At the PBE level, triclinic Cs2Ga2TeS3 (P1, #1) shows an average distance from Te to its 2 nearest neighbors of 2.650 Å.
At the PBE+D3(BJ) level, Bi2Sb2S3Te2Se (Cm) shows an average distance from Te to its 2 nearest neighbors of 2.888 Å and an average distance from Se to its 2 nearest neighbors of 2.846 Å.
At the r²SCAN level, Hf2Sn2TeS3Se4 (P1) shows an average distance from Te to its 2 nearest neighbors of 2.740 Å.